Calculations on p-type transport in Bi3ScS6 (#148) with r²SCAN + spin-orbit coupling (remark: The undoped crystal's own electrons and holes change the coefficient by 10 μV/K or more up to 10¹⁸ per cm³ at 900 K, and the second set's often at heavier doping and lower temperature too. Those values hang on the gap, and on giving electrons and holes the same relaxation time. r2SCAN usually makes a gap too narrow. HSE06 gives these bands a gap of 1.78 eV) yield a peak thermoelectric power factor per relaxation time at 600 K of 29 ×10¹⁰ W/(m K² s) and a peak thermoelectric power factor per relaxation time at 900 K of 32 ×10¹⁰ W/(m K² s).
With HSE, we obtain for a Sb-on-Sn substitution in Ag2HgSnTe3S (#8) an E(0/+) - E_VBM of 0.41 eV and an E_CBM - E(0/+) of 0.14 eV.
Calculations on MoO2 (P-421m) with r²SCAN yield a magnetic moment of 0.0 μ_B/atom.
Calculations on GeSb2Se4 (R-3m) with HSE06 + spin-orbit coupling yield a Seebeck coefficient S of the undoped material at 600 K of -4 μV/K and a Seebeck coefficient S of the undoped material at 900 K of 18 μV/K.
With r²SCAN, we obtain for Sc3Ir2Sn3 (#189) an Ir quadrupolar coupling constant CQ (absolute value) of 333 MHz and a highest Ir NQR frequency of 166 MHz.
With r²SCAN, we obtain for LiAg2F4 (#70) a spin-wave stiffness of 120 meV Å² and an exchange stiffness A of 0.52 pJ/m.
Calculations on NiAu4 (#12) with r²SCAN yield a magnetic moment of 0.0 μ_B/atom.
Calculations on a pair made of a F-on-O substitution and a P-on-Ge substitution in hexagonal GeO2 with PBE0 yield a binding energy of the complex for F_O[+] + P_Ge[+] ⇌ (F_O-P_Ge)[2+] (positive if bound) of -0.55 eV.
Calculations on LaIrGeN (P4/nmm) with r²SCAN yield an electric field gradient Vzz at Ir of 11.9 ×10²¹ V/m² and an EFG asymmetry parameter η at the Ir site of 0.00.
With r²SCAN, we obtain for FeCuSb6 (C2/m) a Weiss temperature of 48 K.
With r²SCAN, we obtain for CdIrAsO6 (#163) an electric field gradient Vzz at Ir of -6.18 ×10²¹ V/m², an EFG asymmetry parameter η at the Ir site of 0.00, an Ir quadrupolar coupling constant CQ (absolute value) of 122 MHz and a highest Ir NQR frequency of 61.0 MHz.
With HSE06 + spin-orbit coupling, we obtain for HfTe5 (#63) an undoped electrical conductivity over relaxation time along the a axis at 600 K of 10 ×10¹⁸ per Ω m s, an undoped electrical conductivity over relaxation time along the a axis at 900 K of 25 ×10¹⁸ per Ω m s, an undoped electrical conductivity over relaxation time along the c axis at 600 K of 6.3 ×10¹⁸ per Ω m s and an undoped electrical conductivity over relaxation time along the c axis at 900 K of 17 ×10¹⁸ per Ω m s.
Calculations on Ba2RhIrIn4 (Amm2) with r²SCAN yield an electric field gradient Vzz at Ir of 22.0 ×10²¹ V/m², an EFG asymmetry parameter η at the Ir site of 0.15, an Ir quadrupolar coupling constant CQ (absolute value) of 434 MHz and a highest Ir NQR frequency of 218 MHz.
Calculations on UNiSi (Pnma) with r²SCAN yield a U-6d N(EF) per eV per U atom of 0.36, a U-5f N(EF) per eV per U atom of 1.26, a Ni-3d N(EF) per eV per Ni atom of 0.25 and a Si-3p N(EF) per eV per Si atom of 0.083.
Calculations on CsUO3Cl (P21/m) with GW (G0W0@r²SCAN) yield a computed direct gap Eg^dir of 4.06 eV, a computed band gap with SOC of 3.61 eV and a computed direct band gap with SOC of 3.61 eV.
Calculations on n-type carriers in BiIn3S6 (#11) with HSE06 + spin-orbit coupling yield a 600 K Seebeck coefficient when doped to 1e+21 carriers per cubic centimeter of -48 μV/K.
With r²SCAN+rVV10 shifted to the HSE06 gap, we obtain for C30H22N2 (#2) an Abbe's number of 5.6.
With r²SCAN + spin-orbit coupling, we obtain for Zr2Fe2Co15 (#166) a magnetocrystalline anisotropy constant of 1.68 MJ/m³, a magnetic anisotropy energy (MAE) of 0.14 meV per magnetic atom, a μ₀H_K of 2.9 T, a κ (magnetic hardness) of 0.99 and a theoretical limit of the magnetic energy product (BH)_max of 431 kJ/m³.
Calculations on CoRh2Ga3 (#123) with r²SCAN + spin-orbit coupling yield a magnetocrystalline anisotropy constant of 0.040 MJ/m³ and a magnetic anisotropy energy (MAE) of 0.019 meV per magnetic atom.
Calculations on AgCrSnS3 (Cmcm) with r²SCAN + spin-orbit coupling yield a magnetocrystalline anisotropy constant of 0.11 MJ/m³ and a magnetic anisotropy energy (MAE) of 0.088 meV per magnetic atom.
With r²SCAN+rVV10, we obtain for Os-189 Mossbauer data on Tb4OsBr4 (#15) a signed quadrupole coupling constant (QCC) of Os of 13.28 mm/s, an electric field gradient Vzz at Os of 18.6 ×10²¹ V/m² and an EFG asymmetry parameter η at the Os site of 0.02.
Calculations on La5Ga2Sb (#140) with r²SCAN yield an electric field gradient Vzz at Ga of 5.44 ×10²¹ V/m², an EFG asymmetry parameter η at the Ga site of 0.90, a Ga quadrupolar coupling constant CQ (absolute value) of 22.5 MHz and a highest Ga NQR frequency of 12.7 MHz.
With r²SCAN, we obtain for Sc4Pt3Au (#166) an electric field gradient Vzz at Au of -0.47 ×10²¹ V/m², an EFG asymmetry parameter η at the Au site of 0.00, an Au quadrupolar coupling constant CQ (absolute value) of 6.24 MHz and a highest Au NQR frequency of 3.12 MHz.
Calculations on IrSi(101)/Cu2CdSiSe4(010) with r²SCAN+rVV10 (remark: this method failed a lab check: work of separation) yield a work of interfacial separation of 0.95 J/m2.